Task: estimate the r2SCAN-L result for Te incorporated on the S sublattice in GaPSSe3 [P1, triclinic] (1 out of 6) (remark: doubtful: it includes the strain energy of another functional's geometry).
Answer: substitution energy 0.8 eV

Task: estimate the HSE06 hybrid DFT result for Sc incorporated on the Al sublattice (site 2 of 3) in FeAl6 [Cmcm, orthorhombic] (1 out of 24).
Answer: substitution energy -0.5 eV

Q: What does PET-OMAD-S (machine-learned potential) give for Sc substituting for Zr (site 1 of 3) in HfZr5N6 [P-6m2] (1 in 20)?
A: The substitution energy is 0.0 eV.

Task: estimate the PET-MAD-S 1.6 (machine-learned potential) result for Bi incorporated on the P sublattice in Zr5Sn3P [P6_3/mcm, hexagonal] (1 out of 4).
Answer: substitution energy 3.4 eV

Task: estimate the r2SCAN meta-GGA result for Ge incorporated on the Ga sublattice in Ag2Ga2Se3Te [C2, monoclinic] (1 out of 8).
Answer: substitution energy 1.8 eV

Task: estimate the DFT (PBEsol) result for Au incorporated on the Ir sublattice (site 1 of 3) in Y2Ir4NiGa3 [C222, orthorhombic] (1 out of 12).
Answer: substitution energy 0.0 eV

Task: estimate the HSE06 hybrid DFT result for I incorporated on the S sublattice (site 6 of 8) in zinc sulfide [P3m1, trigonal] (1 out of 24) (remark: doubtful: it includes the strain energy of another functional's geometry).
Answer: substitution energy 3.2 eV

Task: estimate the r2SCAN+SOC result for In incorporated on the Ga sublattice in Mg2Zn3Ga4 [Fmmm, orthorhombic] (1 out of 16) (remark: doubtful: it includes the strain energy of another functional's geometry).
Answer: substitution energy 0.1 eV

Q: What does DFT (PBEsol) give for Pb incorporated on the Ga sublattice (next to 1 N) in Ga7AlN5As3 [P3m1, trigonal] (1 out of 14) (remark: doubtful: the cell isn't fully relaxed)?
A: The substitution energy is 3.4 eV.

Task: estimate the r2SCAN meta-GGA result for N incorporated on the S sublattice (4-fold site) in BaCo2S3 [Cmcm, orthorhombic] (1 out of 12).
Answer: substitution energy 1.5 eV

Task: estimate the SevenNet-0 (machine-learned potential) result for K substituting for Nb in A15 Nb3Ge [Pm-3n] (1 in 24).
Answer: substitution energy 4.2 eV

Task: estimate the PET-OMat-S (machine-learned potential) result for As incorporated on the Se sublattice (next to 1 Cu and 1 Nb) in KCu2NbSe4 [Pm, monoclinic] (1 out of 16).
Answer: substitution energy 1.8 eV

Task: estimate the r2SCAN-L result for Sn incorporated on the Mg sublattice in MgYZn4 [P6/mmm, hexagonal] (1 out of 6) (remark: doubtful: it includes the strain energy of another functional's geometry).
Answer: substitution energy 0.4 eV

Task: estimate the N12 result for Cu incorporated on the Ni sublattice (site 1 of 2) in RhNi3Al4 [P4/mmm, tetragonal] (1 out of 12).
Answer: substitution energy 1.0 eV

Task: estimate the r2SCAN+rVV10 result for Ga substituting for Ge in HfRh6Ge3P [P-6m2] (1 in 9) (remark: doubtful: it includes the strain energy of another functional's geometry).
Answer: substitution energy -0.1 eV

Task: estimate the PET-MAD-S 1.6 (machine-learned potential) result for Pb incorporated on the Nb sublattice in NbPt2 [Immm, orthorhombic] (1 out of 9).
Answer: substitution energy 2.6 eV

Task: estimate the MACE-MPA-0 (machine-learned potential) result for Al incorporated on the Sn sublattice in AuSnAs [P3m1, trigonal] (1 out of 9).
Answer: substitution energy 0.0 eV

Task: estimate the DFT-LDA result for Sb incorporated on the Sn sublattice in SnSi4 [Imm2, orthorhombic] (1 out of 10) (remark: doubtful: it includes the strain energy of another functional's geometry).
Answer: substitution energy 0.5 eV

Q: What does HSE06 hybrid DFT give for Cu incorporated on the Ag sublattice (5-fold site) in BaAg3Sn [I4mm, tetragonal] (1 out of 15) (remark: doubtful: it includes the strain energy of another functional's geometry)?
A: The substitution energy is 0.2 eV.

Task: estimate the optB88-vdW result for Br substituting for Te (site 1 of 2) in Y8Bi3SbTe4 [R-3m] (1 in 8) (remark: doubtful: it includes the strain energy of another functional's geometry).
Answer: substitution energy 0.5 eV

Q: What does r2SCAN+rVV10 give for Sb incorporated on the Se sublattice (4-fold site) in PbCd3Se2Te2 [Cm, monoclinic] (1 out of 8)?
A: The substitution energy is 2.0 eV.

Task: estimate the r2SCAN+rVV10 result for Ge incorporated on the Ga sublattice (14-fold site) in YRuGa3 [Pm-3m, cubic] (1 out of 18).
Answer: substitution energy -0.3 eV

Task: estimate the PET-OMat-S (machine-learned potential) result for Br incorporated on the S sublattice in arsenic monosulfide [C2/m, monoclinic] (1 out of 24) (remark: doubtful: it includes the strain energy of another functional's geometry).
Answer: substitution energy 0.5 eV

Task: estimate the r2SCAN meta-GGA result for Mg incorporated on the Zn sublattice (site 2 of 2) in CdHg3Zn2S6 [P3m1, trigonal] (1 out of 6).
Answer: substitution energy -1.5 eV

Task: estimate the r2SCAN meta-GGA result for Zn substituting for Al (site 3 of 3) in Sr2Au3AgAl4 [C222] (1 in 12).
Answer: substitution energy 0.3 eV

Q: What does DFT (PBEsol) give for Ca incorporated on the Pu sublattice in plutonium trichloride [P6_3/m, hexagonal] (1 out of 6) (remark: doubtful)?
A: The substitution energy is 0.0 eV.

Task: estimate the r2SCAN meta-GGA result for Hf substituting for Ti (site 3 of 3) in Ti5RhPd4 [P4/mmm] (1 in 20).
Answer: substitution energy 0.1 eV

Q: What does mBEEF give for Br incorporated on the S sublattice (site 4 of 4) in Pb6S4SeTe [Cm, monoclinic] (1 out of 12) (remark: doubtful: it includes the strain energy of another functional's geometry)?
A: The substitution energy is 0.0 eV.

Q: What does HSE06 hybrid DFT give for Cd incorporated on the Al sublattice in Sc3Pt2Al [C2/m, monoclinic] (1 out of 6)?
A: The substitution energy is 0.6 eV.

Q: What does vdW-DF3-opt2 give for In incorporated on the Mg sublattice in CaMgP [I4/mmm, tetragonal] (1 out of 10) (remark: doubtful: it includes the strain energy of another functional's geometry)?
A: The substitution energy is 0.7 eV.

Q: What does DFT (PBEsol) give for Hf incorporated on the Eu sublattice in EuNiSi2 [Cmcm, orthorhombic] (1 out of 8) (remark: not the ground state)?
A: The substitution energy is 0.3 eV.

Task: estimate the r2SCAN+D3(BJ)-ATM result for P incorporated on the C sublattice (6-fold site) in CsC [Pnma, orthorhombic] (1 out of 16).
Answer: substitution energy 0.5 eV